single Ir adatom on fcc Co(111) by RPBE => nearest-neighbour distance to Co at the preferred adsorption site 2.35 Å, height above the topmost atom of the clean surface at the most stable adsorption site 1.82 Å, atoms-in-molecules (AIM) charge at the lowest-energy site -0.45 e, absolute value of the Hirshfeld-projected spin moment on the adatom, most stable site 1.45 μ_B, energy in the hcp hollow less that in the fcc hollow -0.120 eV